Calculated properties

* NaCdIrH6 (F-43m): DFT-LDA ⟨ε_∞⟩ 5.311, long-wavelength refractive index n_∞ averaged over polarisation directions 2.305, extraordinary minus ordinary refractive index 0.000
* In2Ga2AlAs3P2 (Cm): GGA-PBEsol (remark: doubtful) ⟨ε_∞⟩ 12.16, long-wavelength refractive index n_∞ averaged over polarisation directions 3.487
* MgTiF6 (C2/m): AK13 ⟨ε_∞⟩ 2.090, long-wavelength refractive index n_∞ averaged over polarisation directions 1.446
* Cu2GaBTe4 (I-4), +1% uniaxial strain along [100], other dimensions held: r²SCAN (remark: doubtful) ⟨ε_∞⟩ 11.37, long-wavelength refractive index n_∞ averaged over polarisation directions 3.372
* CaGa2Se4 (P-42m): GGA-PBEsol (remark: doubtful) ⟨ε_∞⟩ 6.007, long-wavelength refractive index n_∞ averaged over polarisation directions 2.451
* CdGa2Se2 (R-3m): r²SCAN (remark: doubtful) ⟨ε_∞⟩ 11.23, long-wavelength refractive index n_∞ averaged over polarisation directions 3.352
* MgCd2ZnTe4 (Amm2): GGA-PBEsol (remark: doubtful) ⟨ε_∞⟩ 8.062, mean κ_lat (T = 300 K) 4.671 W m-1 K-1, average lattice thermal conductivity of the isotopically pure crystal at room temperature 4.753 W m-1 K-1, long-wavelength refractive index n_∞ averaged over polarisation directions 2.839
* Tl2TeSeO6F2 (Pm): r²SCAN ⟨ε_∞⟩ 3.858, long-wavelength refractive index n_∞ averaged over polarisation directions 1.964
* SrAl2SnO6 (R-3): r²SCAN ⟨ε_∞⟩ 2.942, long-wavelength refractive index n_∞ averaged over polarisation directions 1.715, extraordinary minus ordinary refractive index -0.086
* Mg3ZnS2Se2 (C2): SG4 ⟨ε_∞⟩ 4.945, long-wavelength refractive index n_∞ averaged over polarisation directions 2.224
* Mg2ScNbO6 (C2/m): GGA-PBEsol ⟨ε_∞⟩ 4.933, long-wavelength refractive index n_∞ averaged over polarisation directions 2.221
* YScNb2O8 (I-4): GGA-PBEsol ⟨ε_∞⟩ 5.297, long-wavelength refractive index n_∞ averaged over polarisation directions 2.301, extraordinary minus ordinary refractive index -0.091
* NaLiZrF6 (P312): r²SCAN ⟨ε_∞⟩ 2.143, long-wavelength refractive index n_∞ averaged over polarisation directions 1.464, extraordinary minus ordinary refractive index 0.009
* GaSbSe4 (P-42c): EV93 ⟨ε_∞⟩ 5.757, long-wavelength refractive index n_∞ averaged over polarisation directions 2.399
* CsGaAsH (P3m1): r²SCAN (remark: doubtful: two programs disagree under PBEsol) ⟨ε_∞⟩ 7.192, long-wavelength refractive index n_∞ averaged over polarisation directions 2.682
* Na2SO4 (I-42m): AM05 ⟨ε_∞⟩ 1.960, long-wavelength refractive index n_∞ averaged over polarisation directions 1.400, extraordinary minus ordinary refractive index 0.002; vs observed: Na2SO4 (thenardite, Fddd): refractive index = 1.48 (at 589 nm, mean index), size of the birefringence = 0.015 (single crystal, at 589 nm)
* BeCd3Te4 (Cm): GGA-PBEsol (remark: doubtful) ⟨ε_∞⟩ 8.618, long-wavelength refractive index n_∞ averaged over polarisation directions 2.936
* RbKPdBrCl3 (Pm): GGA-PBEsol ⟨ε_∞⟩ 2.884, long-wavelength refractive index n_∞ averaged over polarisation directions 1.698
* K3InI4 (I4/mmm), +3% uniaxial deformation along [100], cell otherwise fixed: GGA-PBEsol ⟨ε_∞⟩ 3.889, long-wavelength refractive index n_∞ averaged over polarisation directions 1.972
* RbLi2InCl6 (R-3): GGA-PBEsol ⟨ε_∞⟩ 2.671, long-wavelength refractive index n_∞ averaged over polarisation directions 1.634, extraordinary minus ordinary refractive index -0.115
* Rb3LuBr4Cl2 (P-1): GGA-PBEsol ⟨ε_∞⟩ 2.753, long-wavelength refractive index n_∞ averaged over polarisation directions 1.659
* Cs4Si2As3P (Cm): r2SCAN+D4 ⟨ε_∞⟩ 5.402, long-wavelength refractive index n_∞ averaged over polarisation directions 2.324
* SrBiO3 (R3): r²SCAN ⟨ε_∞⟩ 4.510, long-wavelength refractive index n_∞ averaged over polarisation directions 2.124, extraordinary minus ordinary refractive index 0.017
* AgMg2GaS4 (I-42m): r2SCAN+D4 ⟨ε_∞⟩ 4.779, long-wavelength refractive index n_∞ averaged over polarisation directions 2.186, extraordinary minus ordinary refractive index -0.064